| Formula | Space group | Method | Result |
|---|---|---|---|
| Ag₂InGaTe₄ | I4̄2m | r²SCAN+rVV10 | mean phonon frequency 109 1/cm; ΘD from the first moment of the phonon DOS 209 K; widest gap in the phonon density of states 16 1/cm; ZPVE 20.3 meV per atom; constant-volume specific heat capacity at 298 K 0.213 kJ/(kg K) |
| bismuthinite (Bi2S3) | Pnma | r²SCAN+rVV10 | average vibrational frequency of the bismuth atoms 74 1/cm; average vibrational frequency of the sulfur atoms 212 1/cm |
| La₂AgBiS₅ | Pnma | DFT-r2SCAN | average vibrational frequency of the silver atoms 67 1/cm; average vibrational frequency of the lanthanum atoms 102 1/cm; average vibrational frequency of the bismuth atoms 80 1/cm; average vibrational frequency of the sulfur atoms 210 1/cm |
| CsFeS2 | Immm | r²SCAN+rVV10 | average vibrational frequency of the cesium atoms 55 1/cm; average vibrational frequency of the iron atoms 218 1/cm; average vibrational frequency of the sulfur atoms 223 1/cm |
| beta-HgS | F4̄3m | r²SCAN+rVV10 | average vibrational frequency of the mercury atoms 54 1/cm; average vibrational frequency of the sulfur atoms 239 1/cm |
| Sr₃MgPdO₆ | R3̄c | DFT-r2SCAN | average vibrational frequency of the strontium atoms 149 1/cm; average vibrational frequency of the magnesium atoms 299 1/cm; average vibrational frequency of the palladium atoms 273 1/cm; average vibrational frequency of the oxygen atoms 393 1/cm |
| Ag₂MnGaSe₄ | I4̄ | r²SCAN+rVV10 | average vibrational frequency of the silver atoms 81 1/cm; average vibrational frequency of the manganese atoms 176 1/cm; average vibrational frequency of the gallium atoms 167 1/cm; average vibrational frequency of the selenium atoms 145 1/cm |
| Tl₃NbSe₄ | I4̄3m | r²SCAN+rVV10 | average vibrational frequency of the thallium atoms 39 1/cm; average vibrational frequency of the niobium atoms 220 1/cm; average vibrational frequency of the selenium atoms 120 1/cm |
| SrV₄O₉ | P4/n | r²SCAN+U | average vibrational frequency of the strontium atoms 141 1/cm; average vibrational frequency of the vanadium atoms 359 1/cm; average vibrational frequency of the oxygen atoms 445 1/cm |
| half-Heusler ZrNiBi | - | DFT-r2SCAN | average vibrational frequency of the zirconium atoms 137 1/cm; average vibrational frequency of the nickel atoms 150 1/cm; average vibrational frequency of the bismuth atoms 98 1/cm |
| TeO₂ | Ima2 | DFT-r2SCAN | average vibrational frequency of the tellurium atoms 173 1/cm; average vibrational frequency of the oxygen atoms 392 1/cm |
| Ca₆InO₈ | Fm3̄m | DFT-r2SCAN | average vibrational frequency of the calcium atoms 221 1/cm; average vibrational frequency of the indium atoms 167 1/cm; average vibrational frequency of the oxygen atoms 350 1/cm |
| MnTa₂S₆ | C2/m | r²SCAN+rVV10 | average vibrational frequency of the manganese atoms 206 1/cm; average vibrational frequency of the tantalum atoms 140 1/cm; average vibrational frequency of the sulfur atoms 284 1/cm |
| rhombohedral CoZrF₆ | - | r²SCAN+U | average vibrational frequency of the cobalt atoms 222 1/cm; average vibrational frequency of the zirconium atoms 243 1/cm; average vibrational frequency of the fluorine atoms 279 1/cm |
| Ni₇PdSi₈ | P1̄ | DFT-r2SCAN | average vibrational frequency of the nickel atoms 207 1/cm; average vibrational frequency of the palladium atoms 164 1/cm; average vibrational frequency of the silicon atoms 307 1/cm |
| Sr₃La(CN₂)₂F₅ | Cm | DFT-r2SCAN | average vibrational frequency of the strontium atoms 139 1/cm; average vibrational frequency of the lanthanum atoms 138 1/cm; average vibrational frequency of the carbon atoms 855 1/cm; average vibrational frequency of the nitrogen atoms 538 1/cm; average vibrational frequency of the fluorine atoms 261 1/cm |
| HfZr₃O₈ | P1 | DFT-r2SCAN | average vibrational frequency of the hafnium atoms 160 1/cm; average vibrational frequency of the zirconium atoms 228 1/cm; average vibrational frequency of the oxygen atoms 452 1/cm |
| Cu₂GaAlTe₄ | I4̄ | r²SCAN+rVV10 | average vibrational frequency of the copper atoms 128 1/cm; average vibrational frequency of the gallium atoms 163 1/cm; average vibrational frequency of the aluminum atoms 282 1/cm; average vibrational frequency of the tellurium atoms 119 1/cm |
| Sr₅Ir₃O₁₂ | P6̄2m | DFT-r2SCAN | mean phonon frequency 319 1/cm; ΘD from the first moment of the phonon DOS 612 K; widest gap in the phonon density of states 40 1/cm; ZPVE 59.3 meV per atom; constant-volume specific heat capacity at 298 K 0.331 kJ/(kg K) |
| Cu₂FeAlO₄ | P3̄m1 | r²SCAN+U | average vibrational frequency of the copper atoms 165 1/cm; average vibrational frequency of the iron atoms 255 1/cm; average vibrational frequency of the aluminum atoms 397 1/cm; average vibrational frequency of the oxygen atoms 493 1/cm |
| Li6Zr2O7 | C2/c | DFT-r2SCAN | average vibrational frequency of the lithium atoms 383 1/cm; average vibrational frequency of the zirconium atoms 233 1/cm; average vibrational frequency of the oxygen atoms 397 1/cm |
| La₂Ta₃O₈S₂ | Pnnm | DFT-r2SCAN | average vibrational frequency of the lanthanum atoms 128 1/cm; average vibrational frequency of the tantalum atoms 172 1/cm; average vibrational frequency of the oxygen atoms 438 1/cm; average vibrational frequency of the sulfur atoms 253 1/cm |
| Rb₄Mg₃H₁₀ | Cmce | DFT-r2SCAN | average vibrational frequency of the rubidium atoms 74 1/cm; average vibrational frequency of the magnesium atoms 244 1/cm; average vibrational frequency of the hydrogen atoms 831 1/cm |
| Pu₂Pd₂In | P4/mbm | DFT-r2SCAN | average vibrational frequency of the plutonium atoms 73 1/cm; average vibrational frequency of the palladium atoms 97 1/cm; average vibrational frequency of the indium atoms 91 1/cm |
| Tl3Ca2USe6 | C2/m | r²SCAN+rVV10 | average vibrational frequency of the thallium atoms 43 1/cm; average vibrational frequency of the calcium atoms 175 1/cm; average vibrational frequency of the uranium atoms 113 1/cm; average vibrational frequency of the selenium atoms 123 1/cm |
| Ca2ZnN2 | I4/mmm | DFT-r2SCAN | average vibrational frequency of the calcium atoms 215 1/cm; average vibrational frequency of the zinc atoms 186 1/cm; average vibrational frequency of the nitrogen atoms 425 1/cm |
| Sr2CrNbO6 | C2/m | r²SCAN+U | average vibrational frequency of the strontium atoms 127 1/cm; average vibrational frequency of the chromium atoms 325 1/cm; average vibrational frequency of the niobium atoms 268 1/cm; average vibrational frequency of the oxygen atoms 416 1/cm |
| MoRuP | Pnma | DFT-r2SCAN | average vibrational frequency of the molybdenum atoms 173 1/cm; average vibrational frequency of the ruthenium atoms 207 1/cm; average vibrational frequency of the phosphorus atoms 339 1/cm |
| Pd₂Si | Pnma | DFT-r2SCAN | average vibrational frequency of the palladium atoms 138 1/cm; average vibrational frequency of the silicon atoms 295 1/cm |
| TiAsTe | Immm | DFT-r2SCAN | average vibrational frequency of the titanium atoms 235 1/cm; average vibrational frequency of the arsenic atoms 162 1/cm; average vibrational frequency of the tellurium atoms 127 1/cm |
| Sr₂MnMoO₆ | I4/m | r²SCAN+U | average vibrational frequency of the strontium atoms 128 1/cm; average vibrational frequency of the manganese atoms 276 1/cm; average vibrational frequency of the molybdenum atoms 252 1/cm; average vibrational frequency of the oxygen atoms 386 1/cm |
| Zr₂TiPd₄Sb₄ | I4̄2m | DFT-r2SCAN | average vibrational frequency of the zirconium atoms 174 1/cm; average vibrational frequency of the titanium atoms 214 1/cm; average vibrational frequency of the palladium atoms 145 1/cm; average vibrational frequency of the antimony atoms 135 1/cm |